First-principles data

Formula	Space group	System	Method	Remark	Result
Nb2N	P-31m	Ru on N's site, the lowest of the inequivalent sites, rich limits set by the pure elements or spontaneous vacancies, ignoring other compounds	PBEsol on r²SCAN geometries	not checked against measurements	dissolution energy of Ru from bulk Ru (Nb-rich) 4.06 eV; dissolution energy of Ru from bulk Ru (N-rich) 7.28 eV
Ti₂AlC (titanium aluminum carbide)	P6₃/mmc	Mo substitutional on Al (Mo(Al))	RPBE on r²SCAN geometries	not checked against measurements	heat of solution of molybdenum (references: bulk Mo and bulk Al) 2.05 eV
single interstitial Fe atom in a-SiO₂	-	charge q = +1, EF − E_VBM = Eg/2, mean of the per-cell minimum-energy sites	HSE06 on r²SCAN geometries	not checked against measurements; a learned potential made the glass	formation energy with μ_Fe set to the energy of an isolated Fe atom -1.52 eV
Ta₂N (tantalum nitride)	P-31m	F interstitial defect (Fᵢ), energetically preferred site, F with 4 Ta and 3 N neighbors, referenced to F₂ gas	RPBE on rescaled r²SCAN geometries	not checked against measurements	E_sol (no ZPE) 0.31 eV; solution energy including r2SCAN zero-point energy 0.38 eV